Cu2SO4 (Fddd): theory against experiment

Formation energy: calculated: DFT (PBE) -0.85 eV/atom; DFT (r2SCAN) -0.972 eV/atom; r²SCAN+U -1.101 eV/atom; r²SCAN+rVV10 -0.998 eV/atom; r²SCAN+D4 -0.989 eV/atom | experiment: -748 kJ/mol, or -1.11 eV/atom (formation enthalpy, 298.15 K)
Density: calculated: DFT (PBE) 3.65 g/cm³; r²SCAN+D4 4.32 g/cm³; r²SCAN+U 4.24 g/cm³; r²SCAN+rVV10 4.36 g/cm³; DFT (r2SCAN) 4.21 g/cm³; r²SCAN+D3(BJ) 4.343 g/cm³ | experiment: 3.605 g/cm³